Calculated properties

Sn (space group Pm-3m) by MS2 (remark: doubtful) -> DOS near EF (about ±0.4 eV) 0.542 states/eV per atom
W2Re2S7Se (space group Pm) by r2SCAN+D3(BJ) -> DOS near EF (about ±0.4 eV) 0.378 states/eV per atom